Computed values

According to HSE06-D3(BJ)//r2SCAN+rVV10, the ligand transfer F* + Zn(C2H5)2 → C2H5* + ZnF(C2H5), which hands C2H5 to a top Al atom (originally bonded to 5 F) on amorphous AlF3 (1.39 nm² cell) (remark: r2SCAN+rVV10 missed its lab check on barriers; a lower path may exist; a more strongly bound state lies off this path; one site of one small amorphous model; the barrier may be largely the molecule's release from another site; the saddle may be that of another motion) has an effective activation energy E_a,eff (largest uphill climb from any state to a later one, desorption included) of 1.61 eV.
At the RPBE//r2SCAN+rVV10 level, the reaction N-H* + Sn(tBu)(NMe2)3 → N-Sn(tBu)(NMe2)2* + HNMe2 (first ligand exchange) on β-Si3N4(0001) surface with 6.0 NH2/nm² and 6.0 NH/nm² (1.50 nm² cell) (remark: r2SCAN+rVV10 missed its lab check on barriers; includes a rearrangement after desorption) shows a maximum rise in energy from any state to a later one on the full reaction and desorption profile of 2.41 eV.
At the rev-vdW-DF2//r2SCAN+rVV10 level, the etch step *Hf + *OH + HF(g) → *Hf-F + H2O(g) (HF turning OH into H2O; once the site has reacted with 1 HF) on adsorbate-free amorphous HfO2 (1.19 nm² cell) (remark: not checked against measurements; a higher saddle may lie on the way; one patch of a glass that a learned potential made) shows an effective activation energy E_a,eff (largest uphill climb from any state to a later one, desorption included) of 0.43 eV.
At the r2SCAN+rVV10 level, the ligand transfer F* + TaCl5 → Cl* + TaFCl4, which hands Cl to a top Al atom (originally bonded to 3 O and 3 F) on fluorinated alpha-Al2O3(0001), 15.3 F/nm² (1.37 nm² cell) (remark: this method missed its lab check on barriers; a lower path may exist; a surface atom is also pulled from its site; the product has a lower form) shows an effective activation energy E_a,eff (largest uphill climb from any state to a later one, desorption included) of 2.92 eV.
According to r2SCAN+rVV10 on rescaled rev-vdW-DF2 geometries, outward diffusion of H at the Mo(100) surface (1.3 H atoms/nm², from its most stable site up to 2.15 Å deep to that on the surface) (remark: the same calculation in rev-vdW-DF2 missed its lab check) has an overall barrier height excluding zero-point energy of 0.19 eV.
At the r2SCAN+rVV10 level, the etch step *TaBr2 + *Br → TaBr3(g) (the Ta is an adatom, and takes Br from the terrace) on Ta(110) with 3.3 Br per nm² on its terrace (1.23 nm² cell) (remark: not checked against measurements; other bonds change too; the open-shell product is less sure) shows an effective activation energy E_a,eff (largest uphill climb from any state to a later one, desorption included) of 5.81 eV.
According to r2SCAN+rVV10 on rescaled rev-vdW-DF2 geometries, inward transport of boron atoms at the (110)-oriented niobium surface (1.6 B atoms/nm², from its most stable site up to 2.15 Å deep to that 2.15 to 4.3 Å deep) (remark: not checked against measurements) has an overall barrier height excluding zero-point energy of 1.43 eV.
According to rev-vdW-DF2, outward diffusion of B at the ferromagnetic Ni(111) surface (2.1 B atoms/nm², from its most stable site 2.15 to 4.3 Å deep to that up to 2.15 Å deep) (remark: not checked against measurements) has an overall barrier height excluding zero-point energy of 1.44 eV, a zero-point energy (ZPE) contribution to the activation barrier of -0.05 eV and a kinetic prefactor (300 °C) of 1.1e+13 s⁻¹.
According to RPBE//r2SCAN+rVV10, the reaction O-H* + HfCl4 → O-HfCl3* + HCl (first ligand exchange) on hydroxylated β-Ga2O3(010), with 5.8 terminal OH and 5.8 bridging OH per nm² (1.37 nm² cell) (remark: r2SCAN+rVV10 missed its lab check on barriers; a higher saddle may lie on the way; the path ends above the lowest product, and the step's own rise may be far lower) has a maximum uphill energy along the full pathway through desorption, from any state to any later one of 1.56 eV.
At the HSE06-D3(BJ)//r2SCAN+rVV10 with a CCSD(T) cluster correction level, the etch step (*O)2SiF2 + HF(g) + H2O(g) → (*O)SiF3 + *OH + H2O(g) (HF breaking the Si-O back bond, with H2O as the proton's relay; once the site has reacted with 2 HF) on bare α-quartz SiO2(0001) reconstructed into surface Si–O–Si bridges (1.44 nm² cell) (remark: r2SCAN+rVV10 missed its lab check on barriers; a better way to the gas may need less) shows a largest forward energy span between any two states of the reaction profile, including desorption of 0.54 eV.
At the HSE06-D3(BJ)//r2SCAN+rVV10 level, the etch step *Al + *OH + HBr(g) → *Al-Br + H2O(g) (HBr turning OH into H2O) on AlN(0001) with a mixed 3:1 OH:H2O termination covering all outermost Al atoms (1.00 nm² cell) (remark: not checked against measurements; a higher saddle may lie on the way; includes a rearrangement after desorption; other bonds change too; the polar slab has an unscreened field; the saddle covers only a later part of the step; the saddle may be that of another motion; the surface is metastable, as it has a lower form) shows a largest forward energy span between any two states of the reaction profile, including desorption of 0.45 eV.
According to RPBE//r2SCAN+rVV10, the reaction O-H* + Ta(NMe2)5 → O-Ta(NMe2)4* + HNMe2 (first ligand exchange) on hydroxylated wurtzite ZnO (10-10) with terminal OH, bridging OH and H2O densities of 3.0, 3.0 and 3.0 nm⁻² respectively (1.34 nm² cell) (remark: r2SCAN+rVV10 missed its lab check on barriers; a barrierless path may exist; the path ends above the lowest product, and the step's own rise may be far lower) has a maximum uphill energy along the full pathway through desorption, from any state to any later one of 1.61 eV.
According to r2SCAN+rVV10 on rescaled rev-vdW-DF2 geometries, inward diffusion of N at the Co/Si-terminated CoSi(100) surface (the most weakly bound atom of an adsorbed layer of 5.1 N atoms/nm² (4 per cell), with the others left on the surface, from its most stable site up to 2.15 Å deep to that 2.15 to 4.3 Å deep) (remark: not checked against measurements; the slab may have a lower magnetic state; magnetic, but relaxed without spin; the saddle leads to a state with another adatom moved) has an overall barrier height excluding zero-point energy of 2.71 eV.
According to rev-vdW-DF2, inward fluorine diffusion at IrSi(011) (Si-terminated) (axes b < a < c, 1.3 F atoms/nm², from its most stable site up to 2.15 Å deep to that 2.15 to 4.3 Å deep) (remark: not checked against measurements; a host atom moved far off its site; a whole plane shifted sideways, so it may depend on the slab's size) has an overall barrier height excluding zero-point energy of 0.94 eV, a zero-point energy (ZPE) contribution to the activation barrier of 0 eV and a kinetic prefactor (300 °C) of 2.9e+12 s⁻¹.
According to RPBE//r2SCAN+rVV10, the reaction O-Hf(NMe2)3* + H2O → O-Hf(NMe2)2(OH)* + HNMe2 (co-reactant's ligand exchange; following O-H* + Hf(NMe2)4 → O-Hf(NMe2)3* + HNMe2; the grafted Hf is bonded to two O and one OH of the surface) on hydroxylated monoclinic ZrO2(001) with 7.5×10¹⁴ cm⁻² bridging OH groups (1.07 nm² cell) (remark: r2SCAN+rVV10 missed its lab check on barriers; the path ends above the lowest product, and the step's own rise may be far lower) has a maximum uphill energy along the full pathway through desorption, from any state to any later one of 0.34 eV.
At the RPBE on rescaled rev-vdW-DF2 geometries level, outward migration of boron at the Al/Rh-terminated (110) surface of RhAl (1.3 B atoms/nm², from its most stable site 2.15 to 4.3 Å deep to that up to 2.15 Å deep) (remark: not checked against measurements) shows an overall barrier height excluding zero-point energy of 0.55 eV.
At the BEEF-vdW on rescaled rev-vdW-DF2 geometries level, inward nitrogen diffusion at Al3Ti(110) (Al-terminated) (the most weakly bound atom of an adsorbed layer of 5.7 N atoms/nm² (4 per cell), with the others left on the surface, from its most stable site up to 2.15 Å deep to that 2.15 to 5 Å deep) (remark: not checked against measurements; a lower route may have been missed) shows an overall barrier height excluding zero-point energy of 1.15 eV.
At the BEEF-vdW on rescaled rev-vdW-DF2 geometries level, H out-diffusion at the Si-terminated hex-MoSi2(10-11) surface (the most weakly bound atom of an adsorbed layer of 9.8 H atoms/nm² (7 per cell), with the others left on the surface, from its most stable site up to 2.15 Å deep to that on the surface) (remark: not checked against measurements) shows an overall barrier height excluding zero-point energy of 0.12 eV.
According to RPBE on rescaled rev-vdW-DF2 geometries, outward hopping of atomic N at the Rh(100) facet (the most weakly bound atom of an adsorbed layer of 10.4 N atoms/nm² (6 per cell), with the others left on the surface, from its most stable site 2.15 to 4.3 Å deep to that up to 2.15 Å deep) (remark: not checked against measurements; a whole plane shifted sideways, so it may depend on the slab's size) has an overall barrier height excluding zero-point energy of 0.69 eV.
According to rev-vdW-DF2, outward diffusion of B at the Al-terminated γ-TiAl(110) surface (indices of the four-atom cell, 1.5 B atoms/nm², from its most stable site up to 2.15 Å deep to that on the surface) (remark: not checked against measurements) has an overall barrier height excluding zero-point energy of 1.73 eV, a zero-point energy (ZPE) contribution to the activation barrier of -0.04 eV and a kinetic prefactor (300 °C) of 1e+13 s⁻¹.
At the HSE06-D3(BJ)//r2SCAN+rVV10 level, the ligand transfer F* + Ga(CH3)3 → CH3* + GaF(CH3)2, which hands CH3 to a top Zr atom (originally bonded to 6 F) on β-ZrF4 (100) surface (1.54 nm² cell) (remark: r2SCAN+rVV10 missed its lab check on barriers; a higher saddle may lie on the way; a lower path may exist; a more strongly bound state lies off this path) shows an effective activation energy E_a,eff (largest uphill climb from any state to a later one, desorption included) of 1.88 eV.
According to BEEF-vdW on rescaled rev-vdW-DF2 geometries, outward migration of atomic oxygen at the aluminum-terminated (100) surface of NiAl (1.5 O atoms/nm², from its most stable site 2.15 to 4.3 Å deep to that up to 2.15 Å deep) (remark: not checked against measurements) has an overall barrier height excluding zero-point energy of 0.05 eV.
According to r2SCAN+rVV10 on rescaled rev-vdW-DF2 geometries, inward diffusion of O at the Ni/Si-terminated NiSi(010) surface (axes b < a < c, the most weakly bound atom of an adsorbed layer of 5.2 O atoms/nm² (3 per cell), with the others left on the surface, from its most stable site on the surface to that up to 2.15 Å deep) (remark: not checked against measurements; a lower route may have been missed) has an overall barrier height excluding zero-point energy of 2.40 eV.
According to r2SCAN+rVV10, the etch step (*Ge)2(*SiH)Ge• + Cl2(g) → (*Ge)2(*SiH)GeCl + Cl(g) (the dangling bond taking Cl from Cl2) on hydrogen-passivated Si0.5Ge0.5(100)-2×1 surface with a single H bonded to every dimer atom (1.22 nm² cell) (remark: this method missed its lab check on barriers; no saddle was found; one random arrangement of the alloy; other bonds change too; semilocal DFT tends to lower or remove radicals' barriers; the barrier from the intact adsorbed state is unknown) has a largest forward energy span between any two states of the reaction profile, including desorption of 1.66 eV.
At the r2SCAN+rVV10 on rescaled rev-vdW-DF2 geometries level, outward O diffusion at stepped Ir(211) (the most weakly bound atom of an adsorbed layer of 15.1 O atoms/nm² (11 per cell), with the others left on the surface, from its most stable site up to 2.15 Å deep to that on the surface) (remark: not checked against measurements) shows an overall barrier height excluding zero-point energy of 2.54 eV.
At the r2SCAN+rVV10 on rescaled rev-vdW-DF2 geometries level, inward diffusion of B at the Si-terminated tetragonal WSi2(112) surface (1.2 B atoms/nm², from its most stable site up to 2.15 Å deep to that 2.15 to 4.3 Å deep) (remark: not checked against measurements; a lower route may have been missed; the saddle leads to a state with a displaced host atom) shows an overall barrier height excluding zero-point energy of 1.24 eV.
According to BEEF-vdW on rescaled rev-vdW-DF2 geometries, outward hopping of atomic N at the Ti(0001) facet (1.9 N atoms/nm², from its most stable site 2.15 to 4.3 Å deep to that up to 2.15 Å deep) (remark: the same calculation in rev-vdW-DF2 missed its lab check; magnetic, but relaxed without spin) has an overall barrier height excluding zero-point energy of 2.14 eV.
According to r2SCAN+rVV10 on rescaled rev-vdW-DF2 geometries, outward migration of oxygen at the Al/Ru-terminated (110) surface of RuAl (the most weakly bound atom of an adsorbed layer of 10.5 O atoms/nm² (8 per cell), with the others left on the surface, from its most stable site 2.15 to 4.3 Å deep to that up to 2.15 Å deep) (remark: not checked against measurements; the slab may have a lower magnetic state) has an overall barrier height excluding zero-point energy of 1.16 eV.
At the RPBE//r2SCAN+rVV10 level, the etch step *W + *NH2 + HF(g) → *W-F + NH3(g) (HF turning NH2 into NH3; once the site has reacted with 2 HF) on bare tetragonal W2N(001), of the β-Mo2N type (1.46 nm² cell) (remark: not checked against measurements; a better way to the gas may need less; a higher saddle may lie on the way; its electronic state is in doubt; the surface is metastable, as it has a lower form) shows an effective activation energy E_a,eff (largest uphill climb from any state to a later one, desorption included) of 1.30 eV.
At the HSE06-D3(BJ)//r2SCAN+rVV10 level, the reaction O-H* + O-Zr(NEtMe)3* → (O)2Zr(NEtMe)2* + HNEtMe (later ligand exchange; following O-H* + Zr(NEtMe)4 → O-Zr(NEtMe)3* + HNEtMe; the grafted Zr is bonded to one O and one OH of the surface) on amorphous InGaZnO4 surface with an OH density of 6.9 nm⁻² (1.16 nm² cell) (remark: r2SCAN+rVV10 missed its lab check on barriers; a higher saddle may lie on the way; may be largely strain; one patch of a glass that a learned potential made; other bonds change too; the forward barrier counts from a state in which a bond has already changed; the saddle covers only a later part of the step; the saddle may be that of another motion) shows a maximum uphill energy along the full pathway through desorption, from any state to any later one of 1.01 eV.
At the BEEF-vdW on rescaled rev-vdW-DF2 geometries level, inward transport of sulfur atoms at the (10-11)-oriented ruthenium surface (1.5 S atoms/nm², from its most stable site on the surface to that 2.15 to 4.3 Å deep) (remark: not checked against measurements; the saddle leads to a state with a displaced host atom) shows an overall barrier height excluding zero-point energy of 5.71 eV.
According to HSE06-D3(BJ)//r2SCAN+rVV10 with a ωB97M-V cluster correction, the reaction SiH3(g) + H* → SiH4(g) (abstraction by a radical) at a surface Ge atom on Ge(001)-(2×1):H (2.56 nm² cell) (remark: r2SCAN+rVV10 missed its lab check on barriers; no saddle was found) has a maximum uphill energy along the full pathway through desorption, from any state to any later one of 0.31 eV.